Calculated properties

Ca2Ni3IrGe4 (P-4m2) by r2SCAN -> width of hyperbolic range 0.00 eV, mean interband ε2 from 800 to 2500 nm 41
BaNi2Zn (R-3m, no. 166) by r2SCAN -> width of hyperbolic range 0.07 eV, mean interband ε2 from 800 to 2500 nm 18
LaRu2Al3 (Cmcm) by r2SCAN -> width of hyperbolic range 0.00 eV, mean interband ε2 from 800 to 2500 nm 42
V5WMo2 (Pbam, no. 55) by r2SCAN -> width of hyperbolic range 0.00 eV, mean interband ε2 from 800 to 2500 nm 68
Ta3C2P (P63/mmc, no. 194) by r2SCAN -> width of hyperbolic range 0.00 eV, mean interband ε2 from 800 to 2500 nm 53
MgNi4P2 (P42/mnm, no. 136) by r2SCAN -> width of hyperbolic range 0.00 eV, mean interband ε2 from 800 to 2500 nm 52
Ba3Zn8 (Immm, no. 71) by r2SCAN -> width of hyperbolic range 0.00 eV, mean interband ε2 from 800 to 2500 nm 43
Y2Rh5InAl2 (P4/mbm, no. 127) by r2SCAN -> width of hyperbolic range 0.00 eV, mean interband ε2 from 800 to 2500 nm 30